{"formula": "amorphous indium zinc oxide with an atomic In:Zn ratio of 5:1", "case": "Zn atom (neighbours O at 1.96, 2.03, 2.12 and 2.34 Å; H at 1.72 Å; nearest metal Zn at 2.85 Å; 1.72 Å from the defect) at an O vacancy holding two H (charge 0; as two H on metals; the missing O was bonded to 2 In and 1 Zn; nearest metals Zn at 1.9 Å, In at 2.2 Å, In at 2.4 Å, Zn at 3.2 Å and In at 3.4 Å)", "xc": "LAK ΔSCF on r2SCAN geometries", "remark": "not checked against measurements; a learned potential made the glass; the structure isn't a minimum in HSE06", "ΔBE(Zn 2p) relative to the Zn mean in the defect-free film [eV]": 0.54}
{"formula": "amorphous In-Ga-Zn oxide (In:Ga:Zn = 5:1:6)", "case": "Zn atom (with a share of the trapped electrons; neighbours O at 1.92, 2.04 and 2.36 Å; nearest metal Zn at 2.43 Å; 1.55 Å from the defect) at an O vacancy with one H 2.4 Å away (charge -1; as H on metal; the missing O was bonded to 1 In and 2 Zn; the metals nearest to the vacant site are Zn at 1.5 Å, Zn at 1.6 Å, In at 2.4 Å, Zn at 2.8 Å and Zn at 2.9 Å)", "xc": "r2SCAN ΔSCF", "remark": "not checked against measurements; a learned potential made the glass; it may ionize in a larger cell; metals trap two of the electrons, and in HSE06 such forms are almost never as stable as charge +1; without the cell's charged background, about 0.2 eV higher per unit of positive charge", "ΔBE(Zn 2p) relative to the Zn mean in the defect-free film [eV]": -0.04}
{"formula": "amorphous indium zinc oxide with an atomic In:Zn ratio of 1:3", "case": "Zn atom (neighbours O at 1.94, 1.96 and 2.10 Å; H at 1.57 Å; nearest metal Zn at 2.82 Å; 1.57 Å from the defect) at an O vacancy with one H 4.1 Å away (charge -1; as H on metal; the missing O was bonded to 1 In and 3 Zn; the metals nearest to the vacant site are In at 1.4 Å, Zn at 1.8 Å, Zn at 2.1 Å, Zn at 2.7 Å and Zn at 3.3 Å)", "xc": "HSE06 ΔSCF on r2SCAN geometries", "remark": "not checked against measurements; a learned potential made the glass; it may ionize in a larger cell; metals trap two of the electrons, and in HSE06 such forms are almost never as stable as charge +1; without the cell's charged background, about 0.2 eV higher per unit of positive charge", "ΔBE(Zn 2p) relative to the Zn mean in the defect-free film [eV]": -0.09}
{"formula": "amorphous In-Ga-Zn-O (In:Ga:Zn = 1:4:1)", "case": "Zn atom (with a share of the trapped electrons; neighbours O at 1.98 and 2.07 Å; nearest metal Ga at 2.47 Å; 1.25 Å from the defect) at an O vacancy (charge 0; the missing O was bonded to 2 Ga and 1 Zn; nearest metals Zn at 1.3 Å, Ga at 1.5 Å, Ga at 2.9 Å, Ga at 3.2 Å and Ga at 3.3 Å)", "xc": "LAK ΔSCF on r2SCAN geometries", "remark": "not checked against measurements; a learned potential made the glass", "ΔBE(Zn 2p) relative to the Zn mean in the defect-free film [eV]": 0.48}
{"formula": "amorphous In-Ga-Zn oxide (In:Ga:Zn = 1:1:4)", "case": "Zn atom (neighbours O at 1.84, 1.85 and 1.96 Å; nearest metal Zn at 2.77 Å; 3.69 Å from the defect) at an O vacancy (charge +2; the missing O was bonded to 1 Ga and 3 Zn; nearest metals Ga at 1.8 Å, Zn at 2.0 Å, Zn at 2.3 Å, Zn at 2.5 Å and Ga at 2.9 Å)", "xc": "HSE06 ΔSCF on r2SCAN geometries", "remark": "not checked against measurements; a learned potential made the glass; without the cell's charged background, about 0.2 eV higher per unit of positive charge", "ΔBE(Zn 2p) relative to the Zn mean in the defect-free film [eV]": 0.81}
{"formula": "amorphous In-Zn oxide (In:Zn = 2:1)", "case": "Zn atom (neighbours O at 1.90, 1.90 and 1.96 Å; nearest metal Zn at 2.95 Å; 2.38 Å from the defect) at an O vacancy (charge +2; the missing O was bonded to 2 In and 1 Zn; nearest metals In at 2.1 Å, Zn at 2.4 Å, In at 3.0 Å, Zn at 3.0 Å and In at 3.2 Å)", "xc": "r2SCAN ΔSCF", "remark": "not checked against measurements; a learned potential made the glass; includes a lasting rearrangement of the glass; without the cell's charged background, about 0.2 eV higher per unit of positive charge", "ΔBE(Zn 2p) relative to the Zn mean in the defect-free film [eV]": 0.58}
{"formula": "amorphous indium zinc oxide with an atomic In:Zn ratio of 1:5", "case": "Zn atom (with a share of the trapped electrons; neighbours O at 1.91 and 1.99 Å; nearest metal Zn at 2.43 Å; 1.3 Å from the defect) at an O vacancy (charge 0; the missing O was bonded to 1 In and 3 Zn; nearest metals Zn at 1.3 Å, Zn at 1.5 Å, Zn at 2.1 Å, In at 2.6 Å and In at 3.4 Å)", "xc": "HSE06 ΔSCF on r2SCAN geometries", "remark": "not checked against measurements; a learned potential made the glass; includes a lasting rearrangement of the glass", "ΔBE(Zn 2p) relative to the Zn mean in the defect-free film [eV]": 0.40}
{"formula": "amorphous indium zinc oxide with an atomic In:Zn ratio of 1:1", "case": "Zn atom (with a share of the trapped electrons; neighbours O at 1.91, 2.00 and 2.09 Å; nearest metal In at 2.51 Å; 3.61 Å from the defect) at interstitial H (charge -1; as a hydroxyl; nearest metals Zn at 2.5 Å, In at 2.6 Å, In at 2.8 Å, Zn at 2.8 Å and In at 3.5 Å)", "xc": "HSE06 ΔSCF on r2SCAN geometries", "remark": "not checked against measurements; a learned potential made the glass; it may ionize in a larger cell; metals trap two of the electrons, and in HSE06 such forms are almost never as stable as charge +1; includes a lasting rearrangement of the glass; without the cell's charged background, about 0.2 eV higher per unit of positive charge", "ΔBE(Zn 2p) relative to the Zn mean in the defect-free film [eV]": -0.11}
{"formula": "amorphous gallium zinc oxide with an atomic Ga:Zn ratio of 1:2", "case": "Zn atom (neighbours O at 1.91, 1.97, 2.00 and 2.13 Å; nearest metal Zn at 2.86 Å; 3.69 Å from the defect) at an O vacancy (charge +2; the missing O was bonded to 1 Ga and 3 Zn; nearest metals Zn at 2.3 Å, Zn at 2.8 Å, Zn at 3.3 Å, Zn at 3.3 Å and Zn at 3.6 Å)", "xc": "LAK ΔSCF on r2SCAN geometries", "remark": "not checked against measurements; a learned potential made the glass; includes a lasting rearrangement of the glass; without the cell's charged background, about 0.2 eV higher per unit of positive charge", "ΔBE(Zn 2p) relative to the Zn mean in the defect-free film [eV]": -0.47}
{"formula": "amorphous In-Ga-Zn-O (In:Ga:Zn = 1:2:1)", "case": "Zn atom (neighbours O at 1.97, 1.99 and 2.08 Å; H at 1.60 Å; nearest metal Zn at 2.88 Å; 1.6 Å from the defect) at an O vacancy holding one H (charge -1; as H on metal; the missing O was bonded to 1 In and 2 Zn; nearest metals Zn at 1.7 Å, Zn at 1.9 Å, In at 2.3 Å, Ga at 3.3 Å and Ga at 3.7 Å)", "xc": "HSE06 ΔSCF on r2SCAN geometries", "remark": "not checked against measurements; a learned potential made the glass; metals trap two of the electrons, and in HSE06 such forms are almost never as stable as charge +1; without the cell's charged background, about 0.2 eV higher per unit of positive charge", "ΔBE(Zn 2p) relative to the Zn mean in the defect-free film [eV]": 0.37}